First-principles data

Task: estimate the PET-OMAD-S (machine-learned potential) result for GaInN2 (R3m, #160) (+2% biaxial strain in the (0001) plane, other dimensions held).
Answer: elastic strain energy 10.92 meV per atom and avg. in-plane stress (+ = tension) 6.261 GPa

Q: What does WC give for alpha′-Ag3In (Pm-3m) (+0.5% uniaxial strain along [111]) (remark: doubtful: the k-mesh, or the interpolation on it, may be too coarse)?
A: The elastic strain energy is 0.037 meV per atom and the longitudinal stress in uniaxial tension (+) or compression (−) is 0.306 GPa.